DFT results

| Formula | Case | Method | Remark | Result |
|---|---|---|---|---|
| BH$_3$(a) → BH$_2$(a) + H(a) on the Ru(0001) surface with a preadsorbed boron density of 23.6 atoms/nm² | cell cross-section 1.02 nm^2 | harmonic transition-state theory on optB88-vdW//rev-vdW-DF2 | the same calculation in rev-vdW-DF2 missed its lab check on clean surfaces' barriers; the layer has a lower arrangement that the search missed; the saddle has no imaginary mode on a rigid slab; counts from the reactant's rearranged layer; the top may be too high, as its layer is in a higher form than the reactant's; the search may have missed a lower arrangement of the layer | log10 of the reaction probability per collision from the gas (300 °C) 0.0 |
| reaction Rh(MeCp)(chd)* → Rh(cyclo[CH2CHCHCHCHCH])(MeCp)* + H* on Rh(211) precovered with 7.9 O per nm² | 1.78 nm² cell, chd: 1,3-cyclohexadiene | harmonic transition-state theory on RPBE//rev-vdW-DF2 | the surface itself rearranges; the layer rearranges into a higher form than its reference, and a lower one may exist; may be too fast, as any rise to the separated fragments isn't counted | log10 of the reaction probability per collision from the gas (300 °C, if the layer doesn't block it) -40.2 |
| reaction Ir(cod)(Cp)* → Ir(cyclo[CCHCHCHCH])(cod)* + H* on Ir(211) precovered with 7.7 CO per nm² | 1.82 nm² cell, cod: 1,5-cyclooctadiene | harmonic transition-state theory on rev-vdW-DF2 | this method missed its lab check on clean surfaces' barriers; the saddle has no imaginary mode on a rigid slab; the barrier may be too low, as DFT didn't follow the whole path; any barrier to entering the layer is left out; may be too fast, as any rise to the separated fragments isn't counted | log10 of the reaction probability per collision from the gas (300 °C, if the layer doesn't block it) 0.0 |
| decomposition of *HCOOH to *HCO and *OH on C$_6$H$_6$-modified Mo(321) (C$_6$H$_6$ coverage 1.2 nm⁻²) | cell cross-section 1.67 nm^2 | harmonic transition-state theory on RPBE//rev-vdW-DF2 | any barrier to entering the layer is left out | log10 of the reaction probability per collision from the gas (300 °C, if the layer doesn't block it) -0.1 |